GGA-PBEsol predicts that Hf substituting for Bi in Bi4Si3O12 in I-43d (1 in 8) has a net μ_spin per cell of 1 μ_B and a highest spin moment of any atom of 0.056 μ_B.
rMS-RPBEl predicts that the ytterbium zinc arsenide YbZn2As2 in #164 (remark: doubtful: it includes the strain energy of another functional's geometry) has a formation energy of -0.69 eV per atom.
r²SCAN predicts that Si(Al) (site 2 of 3) in Al3InN2P2 in #156 (1 in every 12 substituted) has a lattice parameter a of 3.517 Å, a c of 12.04 Å, an average nearest-neighbor distance at the 3-coordinate dopant site of 1.870 Å and a per-atom volume change ΔV/V0 of -0.054 %.
HSE gives Pd8AuSn6 in R-3 (remark: doubtful: it includes the strain energy of another functional's geometry) a formation energy of -0.56 eV per atom.
PET-OMAD-S (machine-learned potential) predicts that neutral Cu(Pd) (site 6 of 7) in intermetallic Pd14CuBi in #38 (supercell size: 32 atoms, reference: pure elements) has a defect formation energy of 0.08 eV.
HSE gives neutral P(As) in Al6P3AsSb2 in #156 (supercell size: 48 atoms, reference: pure elements) a defect formation energy of -0.09 eV.
GGA-PBEsol predicts that Cr(Si) in pyrite-type SiN2 (1 in every 16 substituted) has a substitutional energy of 2.92 eV.
HSE predicts that Zn11CdS2Se10 in P1 (middle pair) has a minimum Cd–Cd separation of 5.636 Å.
r2SCAN+rVV10 gives a nanosheet of CdTlFBr2 in #11 (1L nanosheet) an energy of cleavage of 0.20 J m⁻².
LDA predicts that the (010) surface of CdZn3S4 in Cm (9.6 Å film) has an ionisation energy of 6.13 eV.
r2SCAN+rVV10 gives Ti substituting for Sb in SnSb2Te4 in R-3m (1 in 8) (remark: doubtful) a substitutional energy of -1.46 eV.
GGA-PBEsol gives the hafnium zirconium oxide HfZrO in #156 a bulk modulus K of 184 GPa.
AM05 gives a neutral Ag interstitial in Sr5Ag3 in Fmmm (32-atom cell) an electronic density of states near the Fermi level (within about 0.4 eV) of 0.660 states/eV per atom.
PET-OMAD-S (machine-learned potential) predicts that intermetallic W6Ag in #148 (remark: without LO-TO splitting) has an ω_max(Γ) of 197 cm⁻¹.
HSE gives a neutral Ir vacancy in ZrTaIr2 in P4/mmm (32-atom cell, from the pure elements) (remark: doubtful: it includes the strain energy of another functional's geometry) a defect formation energy of 2.85 eV.
GGA-PBEsol predicts that Pb substituting for Co in inverse Heusler Mn2CoGe in F-43m (1 in 8) (remark: doubtful: the cells may be in different spin or electronic states, so their differences needn't come from the stated change) has a spin polarization near the Fermi level of 34.43 %, a net μ_spin per cell of 23.07 μ_B and a highest spin moment of any atom of 2.776 μ_B.